Computed values

- amorphous In-Ga-Zn-O (In:Ga:Zn = 1:3:2), O atom (neighbours Ga at 1.85 Å (which has 4 O), Ga at 1.94 Å (4 O), Ga at 1.98 Å (4 O); 2.43 Å from the defect) at an O vacancy (charge +2; the missing O was bonded to 2 In and 1 Ga; nearest metals Ga at 2.0 Å, Ga at 2.4 Å, In at 2.4 Å, In at 3.0 Å and Ga at 3.0 Å): HSE06 ΔSCF on r2SCAN geometries (remark: not checked against measurements; a learned potential made the glass; includes a lasting rearrangement of the glass; without the cell's charged background, about 0.2 eV higher per unit of positive charge) core-level O 1s binding-energy shift (relative to its element's mean in the defect-free film) 0.92 eV
- SiO2/Si(001) (model 2), O atom (bonded to 2 Si at 1.62 to 1.64 Å with an angle of 145°; 4.3 Å from the defect's centre; 0.9 Å into the amorphous SiO2 from the interface) at an O vacancy (charge 0; 0.9 Å into the Si from the interface) in a stack: HSE06 ΔSCF (remark: atoms' shifts narrowly missed their lab check; one small model of the interface) core-level O 1s binding-energy shift (relative to the mean line inside the amorphous SiO2 without the defect) -0.45 eV
- pristine Al(111), O atom (bonded to H and C, and to Al of the surface) of intact adsorbed MeOH, coverage = 0.91/nm2: RPBE ΔSCF on r2SCAN+rVV10 geometries (remark: not checked against measurements) core-level O 1s binding-energy shift (relative to O bonded to H and C in gaseous MeOH, after adding the adsorbate-free surface's work function) -1.08 eV
- HfSiO4 (hafnium silicate) [I4_1/amd, No. 141], point defect Y_Hf, charge -1, atom: O with 1 Si at 1.60 Å, 1 Hf at 2.17 Å and 1 Y at 2.22 Å, 2.2 Å from the defect: r2SCAN ΔSCF (remark: such values missed their lab check) core-level O 1s binding-energy shift (relative to the perfect crystal) -0.66 eV, initial-state part of the O 1s shift (relative to the perfect crystal) -0.77 eV, final-state (screening) part of the O 1s shift (relative to the perfect crystal) 0.11 eV
- amorphous In-Ga-Zn-O (In:Ga:Zn = 2:2:1), O atom (neighbours Ga at 1.81 Å (which has 4 O), Zn at 2.00 Å (5 O), In at 2.16 Å (5 O); 2.41 Å from the defect) at interstitial H (charge -1; as H on metal; nearest metals Zn at 1.6 Å, In at 2.1 Å, Ga at 2.7 Å, In at 2.8 Å and In at 3.3 Å): LAK ΔSCF on r2SCAN geometries (remark: not checked against measurements; a learned potential made the glass; usually not the lowest form at this charge; includes a lasting rearrangement of the glass; without the cell's charged background, about 0.2 eV higher per unit of positive charge) core-level O 1s binding-energy shift (relative to its element's mean in the defect-free film) -0.73 eV
- amorphous In-Zn mixed oxide with a molar In-to-Zn ratio of 1:1, O atom (neighbours Zn at 1.97 Å (which has 4 O), In at 2.10 Å (5 O), In at 2.14 Å (5 O), In at 2.62 Å (5 O); 2.54 Å from the defect) at an O vacancy holding two H (charge 0; as two H on metals; the missing O was bonded to 3 In and 1 Zn; nearest metals Zn at 1.9 Å, In at 2.1 Å, In at 2.2 Å, In at 2.7 Å and Zn at 3.2 Å): LAK ΔSCF on r2SCAN geometries (remark: not checked against measurements; a learned potential made the glass) core-level O 1s binding-energy shift (relative to its element's mean in the defect-free film) -0.15 eV
- amorphous In-Ga-Zn-O (In:Ga:Zn = 1:3:6), O atom (of a hydroxyl; neighbours Zn at 2.08 Å (which has 5 O), Zn at 2.15 Å (5 O), In at 2.32 Å (6 O); H at 0.966 Å; 0.97 Å from the defect) at interstitial H (charge +1; as a hydroxyl; nearest metals Zn at 2.5 Å, Zn at 2.5 Å, Zn at 2.5 Å, In at 2.6 Å and Zn at 3.1 Å): LAK ΔSCF on r2SCAN geometries (remark: a learned potential made the glass; without the cell's charged background, about 0.2 eV higher per unit of positive charge) core-level O 1s binding-energy shift (relative to its element's mean in the defect-free film) 1.36 eV
- amorphous In-Ga-Zn-O (In:Ga:Zn = 2:1:1), O atom (neighbours Ga at 1.83 Å (which has 4 O), In at 2.13 Å (5 O), In at 2.16 Å (5 O)), defect-free, melt-quenched sample 7: LAK ΔSCF on r2SCAN geometries (remark: not checked against measurements; a learned potential made the glass) core-level O 1s binding-energy shift (relative to its element's mean in the defect-free film) -0.09 eV
- amorphous In-Ga-Zn-O (In:Ga:Zn = 3:2:1), O atom (neighbours Zn at 2.06 Å (which has 5 O), In at 2.15 Å (5 O), In at 2.16 Å (6 O), In at 2.24 Å (6 O); 2.68 Å from the defect) at interstitial H (charge -1; as H on metal; nearest metals In at 1.9 Å, In at 1.9 Å, Zn at 2.7 Å, In at 3.2 Å and In at 3.3 Å): LAK ΔSCF on r2SCAN geometries (remark: not checked against measurements; a learned potential made the glass; usually not the lowest form at this charge; without the cell's charged background, about 0.2 eV higher per unit of positive charge) core-level O 1s binding-energy shift (relative to its element's mean in the defect-free film) -0.85 eV
- nitrided SiO2 on the 4H-SiC{0001} faces, O atom (bonded to 2 Si at 1.62 to 1.63 Å with an angle of 150°; 4.6 Å into the amorphous SiO2 from the interface at the Si face (0001) of 4H-SiC) in a stack: r2SCAN ΔSCF on HSE06 geometries (remark: atoms' shifts narrowly missed their lab check; one small model of the interface) core-level O 1s binding-energy shift (relative to the mean line inside the amorphous SiO2) 0.18 eV
- SiO2/GaN system (polar GaN orientations), O atom (bonded to 3 Si at 1.76 to 1.84 Å; 2.8 Å from the defect's centre; 2.9 Å into the amorphous SiO2 from the interface at the Ga face (0001) of GaN) at an O vacancy (charge +2; 4.4 Å into the amorphous SiO2 from the interface at the Ga face (0001) of GaN) in a stack: HSE06 ΔSCF (remark: atoms' shifts narrowly missed their lab check; one small model of the interface; includes a wider rearrangement of the stack; atoms move off their sites; the defect has rebonded away from its first site) core-level O 1s binding-energy shift (relative to the mean line inside the amorphous SiO2 without the defect) 1.91 eV
- Al2O3 on (110)-oriented In0.5Ga0.5As, O atom (bonded to 3 Al at 1.71 to 1.85 Å; 5.3 Å into the amorphous Al2O3 from the interface) in a stack: PBEsol ΔSCF on HSE06 geometries (remark: atoms' shifts narrowly missed their lab check; one small model of the interface; the alloy is an ordered stand-in) core-level O 1s binding-energy shift (relative to the mean line inside the amorphous Al2O3) -0.07 eV, initial-state part of the O 1s shift (relative to the mean line inside the amorphous Al2O3) -0.06 eV, final-state (screening) part of the O 1s shift (relative to the mean line inside the amorphous Al2O3) -0.01 eV
- amorphous In3GaZn2O8 capped with amorphous Al2O3, O atom (bonded to 1 Ga at 1.81 Å, 1 Zn at 1.87 Å and 1 In at 2.15 Å; 4.9 Å from the defect's centre; 1.8 Å into the amorphous In3GaZn2O8 from the interface) at an O vacancy (charge 0; 0.1 Å into the amorphous In3GaZn2O8 from the interface) in a stack: PBEsol ΔSCF on HSE06 geometries (remark: atoms' shifts narrowly missed their lab check; one small model of the interface; not converged with the cell's size) core-level O 1s binding-energy shift (relative to the same atom without the defect) -0.23 eV, initial-state part of the O 1s shift (relative to the same atom without the defect) -0.22 eV, final-state (screening) part of the O 1s shift (relative to the same atom without the defect) -0.01 eV
- pristine Mo(110), O atom (in C5MoO5; bonded to C; one of 2 alike) of the adsorbed product of the step Mo(CO)6 → Mo(CO)5* + CO*, coverage = 0.89/nm2: RPBE ΔSCF on r2SCAN+rVV10 geometries (remark: not checked against measurements; the product may have lower forms) core-level O 1s binding-energy shift (relative to O bonded to C in gaseous hexacarbonylmolybdenum, after adding the adsorbate-free surface's work function) -2.76 eV
- clean MgO(100), O atom (in C5H7O2; bonded to C, and to Mg of the surface; accepting an H bond from O; one of 2 alike) of reacted acetylacetone (enol) (split into C5H7O2 (on Mg) and H (on O)), coverage = 0.71/nm2: r2SCAN ΔSCF on r2SCAN+rVV10 geometries (remark: not checked against measurements; other products may be lower) core-level O 1s binding-energy shift (relative to O bonded to C in gaseous Hacac) -1.74 eV, initial-state part of the O 1s shift (relative to O bonded to C in gaseous Hacac) -0.83 eV, final-state (screening) part of the O 1s shift (relative to O bonded to C in gaseous Hacac) -0.91 eV
- amorphous In-Ga-Zn-O (In:Ga:Zn = 4:1:1), O atom (of a hydroxyl; neighbours In at 2.12 Å (which has 6 O), In at 2.20 Å (6 O), In at 2.38 Å (6 O); H at 0.984 Å; 0.98 Å from the defect) at interstitial H (charge +1; as a hydroxyl; nearest metals In at 2.7 Å, In at 2.7 Å, In at 2.8 Å, In at 3.0 Å and In at 3.1 Å): LAK ΔSCF on r2SCAN geometries (remark: a learned potential made the glass; the structure isn't a minimum in HSE06; includes a lasting rearrangement of the glass; without the cell's charged background, about 0.2 eV higher per unit of positive charge) core-level O 1s binding-energy shift (relative to its element's mean in the defect-free film) 1.58 eV
- wurtzite zinc oxide [P6_3mc, No. 186], point defect Hg_Zn, charge 0, atom: O with 3 Zn at 1.96 Å and 1 Hg at 2.24 Å, 2.2 Å from the defect: r2SCAN ΔSCF (remark: such values missed their lab check) core-level O 1s binding-energy shift (relative to the perfect crystal) -0.28 eV, initial-state part of the O 1s shift (relative to the perfect crystal) 0.06 eV, final-state (screening) part of the O 1s shift (relative to the perfect crystal) -0.34 eV
- amorphous Ga-Zn oxide (Ga:Zn = 1:2), O atom (neighbours Ga at 1.85 Å (which has 4 O), Zn at 1.94 Å (4 O), Zn at 2.08 Å (4 O), Zn at 2.24 Å (4 O); 2.65 Å from the defect) at interstitial H (charge -1; as H on metal; nearest metals Zn at 1.6 Å, Zn at 1.7 Å, Zn at 2.9 Å, Ga at 3.0 Å and Zn at 3.2 Å): LAK ΔSCF on r2SCAN geometries (remark: not checked against measurements; a learned potential made the glass; usually not the lowest form at this charge; without the cell's charged background, about 0.2 eV higher per unit of positive charge) core-level O 1s binding-energy shift (relative to its element's mean in the defect-free film) -0.04 eV
- alpha-Al2O3 [R-3c], Ge on Al's site next to a vacancy of O, charge -1, atom: O with 3 Al at 1.78 to 1.89 Å and 1 Ge at 2.14 Å, 2.1 Å from the defect: r2SCAN ΔSCF (remark: such values missed their lab check) core-level O 1s binding-energy shift (relative to the perfect crystal) -1.53 eV, initial-state part of the O 1s shift (relative to the perfect crystal) -1.05 eV, final-state (screening) part of the O 1s shift (relative to the perfect crystal) -0.48 eV
- amorphous Al2O3 layer on beta-Ga2O3(-201), O atom (bonded to 3 Al at 1.74 to 1.90 Å; 2.6 Å from the defect's centre; 4.7 Å into the amorphous Al2O3 from the interface) at an O vacancy (charge +2; 5.4 Å into the amorphous Al2O3 from the interface) in a stack: PBEsol ΔSCF on HSE06 geometries (remark: atoms' shifts narrowly missed their lab check; one small model of the interface; the glass has partly ordered; includes a wider rearrangement of the stack; atoms move off their sites) core-level O 1s binding-energy shift (relative to the same atom without the defect) 0.63 eV, initial-state part of the O 1s shift (relative to the same atom without the defect) 0.27 eV, final-state (screening) part of the O 1s shift (relative to the same atom without the defect) 0.36 eV
- amorphous SiO2 between TiN(001) electrodes with 1.7 more O per nm², added O atom (bonded to 1 Si at 1.71 Å and 1 Ti at 1.78 Å with an angle of 110°; 2.0 Å into the amorphous SiO2 from the electrode's outer plane) at interstitial O (2.0 Å into the amorphous SiO2 from the electrode's outer plane) in a stack: r2SCAN ΔSCF (remark: atoms' shifts narrowly missed their lab check; one small model of the interface; the shift's zero is unsure by a few tenths of an eV) core-level O 1s binding-energy shift (relative to the mean line 3 to 5.5 Å from the metal in the amorphous SiO2 without the defect) -2.84 eV
- amorphous Ga-Zn oxide (Ga:Zn = 2:1), O atom (neighbours Ga at 1.78 Å (which has 4 O), Zn at 1.91 Å (4 O), Zn at 1.93 Å (4 O); 2.27 Å from the defect) at an O vacancy holding one H (charge +1; as H on metal; the missing O was bonded to 2 Ga and 1 Zn; nearest metals Ga at 1.8 Å, Zn at 2.0 Å, Ga at 2.5 Å, Zn at 3.1 Å and Ga at 3.3 Å): LAK ΔSCF on r2SCAN geometries (remark: not checked against measurements; a learned potential made the glass; without the cell's charged background, about 0.2 eV higher per unit of positive charge) core-level O 1s binding-energy shift (relative to its element's mean in the defect-free film) -0.32 eV
- monoclinic zirconia [P2_1/c, No. 14], Ge_Zr–C_O, charge +2, on the O site with 3 Zr at 2.05 to 2.16 Å, atom: O with 1 C at 1.28 Å and 2 Zr at 2.21 to 2.46 Å, 1.3 Å from the defect: PBEsol ΔSCF on r2SCAN geometries (remark: such values missed their lab check) core-level O 1s binding-energy shift (relative to the same site in the perfect crystal) 2.90 eV, core-level O 1s binding-energy shift (relative to the mean over O's sites in the perfect crystal) 2.68 eV
- amorphous In-Ga-Zn-O (In:Ga:Zn = 1:2:1), O atom (of a hydroxyl; neighbours In at 2.17 Å (which has 6 O), In at 2.21 Å (6 O), In at 2.63 Å (5 O); H at 0.972 Å; 0.97 Å from the defect) at an O vacancy holding two H (charge +2; as one H on metal and a hydroxyl; the missing O was bonded to 2 In, 1 Ga and 1 Zn; nearest metals Zn at 2.0 Å, Ga at 2.1 Å, In at 2.5 Å, In at 2.9 Å and Ga at 3.2 Å): r2SCAN ΔSCF (remark: a learned potential made the glass; without the cell's charged background, about 0.2 eV higher per unit of positive charge) core-level O 1s binding-energy shift (relative to its element's mean in the defect-free film) 1.40 eV
- HfO2 on Si(110) with an interfacial SiO2 layer, O atom (bonded to 3 Hf at 2.08 to 2.21 Å; 0.8 Å into the amorphous HfO2 from the SiO2/HfO2 interface nearest the channel's lower face) in a stack: r2SCAN ΔSCF on HSE06 geometries (remark: atoms' shifts narrowly missed their lab check; one small model of the interface; includes this model's interface dipole) core-level O 1s binding-energy shift (relative to the mean line inside the amorphous SiO2 on the channel's upper face) -1.51 eV
- unpassivated silicon (100) in the p(2×2) tilted-dimer structure, O atom (in C5MoO5; bonded to C; O-C 1.14 Å) of reacted Mo(CO)6 (split into C5MoO5 (on Si) and CO (on Si)), coverage = 0.85/nm2: HSE06 ΔSCF on r2SCAN+rVV10 geometries (remark: not checked against measurements; other products may be lower; less sure, as electrons probably drifted into a level that the hole pulls down) core-level O 1s binding-energy shift (relative to O bonded to C in gaseous hexacarbonylmolybdenum) -1.00 eV
- pristine Ta(110), O atom (in C2H3O; bonded to C, and to 3 Ta of the surface) of reacted acetic acid (split into C2H3O (on Ta) and OH (on Ta)), coverage = 0.81/nm2: PBEsol ΔSCF on r2SCAN+rVV10 geometries (remark: not checked against measurements; other products may be lower) core-level O 1s binding-energy shift (relative to O bonded to C in gaseous AcOH, after adding the adsorbate-free surface's work function) -1.12 eV
- low-density amorphous InGaZnO4 (5.24 g/cm³), O atom (neighbours Ga at 1.83 Å (which has 4 O), Zn at 2.03 Å (4 O), Zn at 2.03 Å (4 O), Zn at 2.22 Å (3 O); 2.85 Å from the defect) at interstitial H (charge -1; as H on metal; nearest metals Zn at 1.6 Å, Zn at 2.6 Å, Ga at 2.7 Å, Zn at 3.1 Å and In at 3.1 Å): r2SCAN ΔSCF (remark: not checked against measurements; a learned potential made the glass; usually not the lowest form at this charge; without the cell's charged background, about 0.2 eV higher per unit of positive charge) core-level O 1s binding-energy shift (relative to its element's mean in the defect-free film) 0.21 eV
- amorphous Si3N4 slab terminated by NH2 (4.3 nm⁻²) and NH (4.3 nm⁻²), O atom (in C7H6O; bonded to C, and to Si of the surface) of reacted benzaldehyde (inserted into a surface Si-N bond), coverage = 0.86/nm2: PBEsol ΔSCF on r2SCAN+rVV10 geometries (remark: not checked against measurements; one small patch, and a learned potential made the glass; the surface is metastable, as it has a lower form; other products may be lower) core-level O 1s binding-energy shift (relative to O bonded to C in gaseous benzaldehyde) -0.93 eV
- amorphous HfO2 and amorphous SiO2 between TiN(001) electrodes with 1.7 more O per nm², O atom (bonded to 2 Si at 1.66 to 1.68 Å and 1 Ti at 2.41 Å; 2.3 Å into the amorphous SiO2 from the electrode's outer plane) in a stack: PBEsol ΔSCF on r2SCAN geometries (remark: atoms' shifts narrowly missed their lab check; one small model of the interface; the shift's zero is unsure by a few tenths of an eV; includes this model's interface dipole) core-level O 1s binding-energy shift (relative to the mean line 3 to 5.5 Å from the metal in the amorphous HfO2) 1.65 eV, initial-state part of the O 1s shift (relative to the mean line 3 to 5.5 Å from the metal in the amorphous HfO2) 0.66 eV, final-state (screening) part of the O 1s shift (relative to the mean line 3 to 5.5 Å from the metal in the amorphous HfO2) 0.99 eV
- amorphous SiO2 capped with amorphous Al2O3, O atom (bonded to 1 Si at 1.69 Å and 2 Al at 1.76 to 1.91 Å; 2.5 Å from the defect's centre; 1.0 Å into the amorphous Al2O3 from the interface) at an O vacancy with added H (charge +1; 0.3 Å into the amorphous Al2O3 from the interface) in a stack: HSE06 ΔSCF (remark: atoms' shifts narrowly missed their lab check; one small model of the interface; includes a wider rearrangement of the stack) core-level O 1s binding-energy shift (relative to the mean line inside the amorphous Al2O3 without the defect) 1.62 eV
- amorphous In-Zn oxide (In:Zn = 1:5), O atom (neighbours Zn at 1.92 Å (which has 4 O), Zn at 1.98 Å (4 O), Zn at 2.01 Å (4 O), In at 2.25 Å (5 O)), defect-free, quenched sample 1: HSE06 ΔSCF on r2SCAN geometries (remark: not checked against measurements; a learned potential made the glass) core-level O 1s binding-energy shift (relative to its element's mean in the defect-free film) 0.03 eV